According to LDA + Kubo-Greenwood on PBEsol geometries, a random distribution of tantalum vacancies in NTa<sub>2</sub> (P-3m1, trigonal) (12.1 per 100 lattice sites, or 18% of the Ta sites, atoms at rest, averaged over directions) (remark: not checked against measurements) has a residual resistivity of 219 μΩ cm and a residual resistivity per defect concentration of 18 μΩ cm per % of sites.

At the PBEsol + Kubo-Greenwood level, randomly placed Al vacancies in Al3Ir (P63/mmc) (6.2 per 100 lattice sites, or 8% of the Al sites, atoms at rest, averaged over directions) (remark: not checked against measurements; over 15% unsure, as the sampled cells differ; the perfect host distorts too) shows a residual resistivity of 83.8 μΩ cm and a residual resistivity per defect concentration of 13 μΩ cm per % of sites.

According to PBEsol + Kubo-Greenwood, a random distribution of molybdenum vacancies in MoSi<sub>2</sub> (I4/mmm, tetragonal) (5.8 per 100 lattice sites, or 17% of the Mo sites, atoms at rest, averaged over directions) (remark: not checked against measurements; the cells have too few levels near the Fermi level for a sure extrapolation; the true value may be far higher, owing to localization; it may even be an insulator; the host has few or slow carriers, so it may be off severalfold) has a residual resistivity of 1290 μΩ cm and a residual resistivity per defect concentration of 220 μΩ cm per % of sites.

According to PBEsol + Kubo-Greenwood, disorder due to antisite defects in Al<sub>3</sub>Nb (I4/mmm, tetragonal) (D022 structure, long-range order parameter 0.00, where 1 is ordered and 0 random, atoms at rest, averaged over directions) (remark: not checked against measurements; a cell changed shape, which a film might not allow) has a residual resistivity of 127 μΩ cm.

At the LDA + Kubo-Greenwood on PBEsol geometries level, Al<sub>2</sub>Ca in amorphous form (melt-quenched, atoms at rest) (remark: the same calculation in r2SCAN missed its lab check on glasses; a learned potential made the glass) shows a residual resistivity of 164 μΩ cm.

At the LDA + Kubo-Greenwood on PBEsol geometries level, randomly placed Si atoms on Ti sites in TiC (Fm-3m) (2.9 per 100 lattice sites, or 6% of the Ti sites, atoms at rest, averaged over directions) (remark: not checked against measurements; over 15% unsure, as the sampled cells differ; the extrapolation to zero broadening is over 20% unsure; unreliable and perhaps mostly an artifact, as the method gives even the perfect crystal a sizable resistivity; functionals differ widely on it) shows a residual resistivity of 19.9 μΩ cm and a residual resistivity per defect concentration of 6.9 μΩ cm per % of sites.

At the LDA + Kubo-Greenwood on PBEsol geometries level, disorder due to antisite defects in Al<sub>3</sub>Ni (Pnma, orthorhombic) (long-range order parameter 0.75, where 1 is ordered and 0 random, atoms at rest, averaged over directions) (remark: not checked against measurements) shows a residual resistivity of 55.9 μΩ cm.

At the PBEsol + Kubo-Greenwood level, disorder due to antisite defects in Al<sub>3</sub>Ni<sub>2</sub> (P-3m1, trigonal) (long-range order parameter 0.00, where 1 is ordered and 0 random, atoms at rest, averaged over directions) (remark: not checked against measurements; the lattice partly rebuilt itself on relaxing; a cell changed shape, which a film might not allow) shows a residual resistivity of 104 μΩ cm.

At the LDA + Kubo-Greenwood on PBEsol geometries level, random substitution of ruthenium by silicon in RuSi (Pm-3m, cubic) (6.1 per 100 lattice sites, or 12% of the Ru sites, atoms at rest, averaged over directions) (remark: not checked against measurements; many defects may have changed form on relaxing; not fully relaxed) shows a residual resistivity of 85.8 μΩ cm and a residual resistivity per defect concentration of 14 μΩ cm per % of sites.

According to r2SCAN + Kubo-Greenwood on PBEsol geometries, random substitution of iridium by fluorine in AlIr (Pm-3m, cubic) (2.8 per 100 lattice sites, or 6% of the Ir sites, atoms at rest, averaged over directions) (remark: not checked against measurements; the cells have too few levels near the Fermi level for a sure extrapolation; spin-orbit coupling, which is left out, would probably raise it; many defects may have changed form on relaxing) has a residual resistivity of 58.6 μΩ cm and a residual resistivity per defect concentration of 21 μΩ cm per % of sites.

According to PBEsol + Kubo-Greenwood, random substitution of silicon by nickel in NiSi (Pnma, orthorhombic) (3.1 per 100 lattice sites, or 6% of the Si sites, atoms at rest, averaged over directions) (remark: not checked against measurements; a cell changed shape, which a film might not allow) has a residual resistivity of 32.4 μΩ cm and a residual resistivity per defect concentration of 10 μΩ cm per % of sites.

At the r2SCAN + Kubo-Greenwood on PBEsol geometries level, random substitution of silicon by nickel in NiSi<sub>2</sub> (Fm-3m, cubic) (2.9 per 100 lattice sites, or 4% of the Si sites, atoms at rest, averaged over directions) (remark: not checked against measurements) shows a residual resistivity of 31.8 μΩ cm and a residual resistivity per defect concentration of 11 μΩ cm per % of sites.

At the LDA + Kubo-Greenwood on PBEsol geometries level, random substitution of platinum by aluminum in AlPt (P2<sub>1</sub>3, cubic) (6.2 per 100 lattice sites, or 12% of the Pt sites, atoms at rest, averaged over directions) (remark: not checked against measurements; the host has few or slow carriers, so it may be off severalfold) shows a residual resistivity of 122 μΩ cm and a residual resistivity per defect concentration of 20 μΩ cm per % of sites.

At the r2SCAN + Kubo-Greenwood on PBEsol geometries level, antisite disorder in ScAl (Pm-3m) (long-range order parameter 0.75, where 1 is ordered and 0 random, atoms at rest, averaged over directions) (remark: not checked against measurements; run without spin, though such a defect may be magnetic) shows a residual resistivity of 151 μΩ cm.

According to r2SCAN + Kubo-Greenwood on PBEsol geometries, randomly placed interstitial C atoms in Mo (Im-3m) (12.0 per 100 lattice sites, atoms at rest, averaged over directions) (remark: not checked against measurements) has a residual resistivity of 58.6 μΩ cm and a residual resistivity per defect concentration of 4.9 μΩ cm per % of sites.

At the PBEsol + Kubo-Greenwood level, nitrogen atoms inserted at random interstitial positions in CoSi (P2<sub>1</sub>3, cubic) (6.2 per 100 lattice sites, atoms at rest, averaged over directions) (remark: not checked against measurements; unreliable and perhaps mostly an artifact, as the method gives even the perfect crystal a sizable resistivity; the host has few or slow carriers, so it may be off severalfold; run without spin, though such a defect may be magnetic) shows a residual resistivity of 402 μΩ cm and a residual resistivity per defect concentration of 64 μΩ cm per % of sites.

According to r2SCAN + Kubo-Greenwood on PBEsol geometries, Mo<sub>65</sub>P<sub>35</sub> in amorphous form (melt-quenched, atoms at rest) (remark: this method missed its lab check on glasses; a learned potential made the glass) has a residual resistivity of 153 μΩ cm.

According to PBEsol + Kubo-Greenwood, hydrogen atoms inserted at random interstitial positions in Al<sub>2</sub>Cu (I4/mcm, tetragonal) (6.2 per 100 lattice sites, atoms at rest, averaged over directions) (remark: not checked against measurements) has a residual resistivity of 11.2 μΩ cm and a residual resistivity per defect concentration of 1.8 μΩ cm per % of sites.

According to LDA + Kubo-Greenwood on PBEsol geometries, disorder due to antisite defects in Al<sub>8</sub>Mo<sub>3</sub> (C2/m, monoclinic) (long-range order parameter 0.01, where 1 is ordered and 0 random, atoms at rest, averaged over directions) (remark: not checked against measurements; a cell changed shape, which a film might not allow) has a residual resistivity of 142 μΩ cm.

At the LDA + Kubo-Greenwood on PBEsol geometries level, nitrogen atoms inserted at random interstitial positions in Si<sub>2</sub>Ti (Fddd, orthorhombic) (2.9 per 100 lattice sites, atoms at rest, averaged over directions) (remark: not checked against measurements) shows a residual resistivity of 44.9 μΩ cm and a residual resistivity per defect concentration of 16 μΩ cm per % of sites.

At the LDA + Kubo-Greenwood on PBEsol geometries level, a random distribution of silicon vacancies in Si<sub>2</sub>Zr (Cmcm, orthorhombic) (2.9 per 100 lattice sites, or 4% of the Si sites, atoms at rest, averaged over directions) (remark: not checked against measurements) shows a residual resistivity of 144 μΩ cm and a residual resistivity per defect concentration of 49 μΩ cm per % of sites.

At the LDA + Kubo-Greenwood on PBEsol geometries level, random substitution of tantalum by silicon in Si<sub>2</sub>Ta (P6<sub>2</sub>22, hexagonal) (3.2 per 100 lattice sites, or 10% of the Ta sites, atoms at rest, averaged over directions) (remark: not checked against measurements; many defects may have changed form on relaxing) shows a residual resistivity of 146 μΩ cm and a residual resistivity per defect concentration of 46 μΩ cm per % of sites.

According to PBEsol + Kubo-Greenwood, a random distribution of titanium vacancies in SiTi (Pnma, orthorhombic) (6.2 per 100 lattice sites, or 12% of the Ti sites, atoms at rest, averaged over directions) (remark: not checked against measurements; may be somewhat high, as the method gives the perfect crystal a resistivity too; the host has few or slow carriers, so it may be off severalfold) has a residual resistivity of 180 μΩ cm and a residual resistivity per defect concentration of 29 μΩ cm per % of sites.

According to r2SCAN + Kubo-Greenwood on PBEsol geometries, AuAl in amorphous form (melt-quenched, atoms at rest) (remark: this method missed its lab check on glasses; a learned potential made the glass) has a residual resistivity of 93.0 μΩ cm.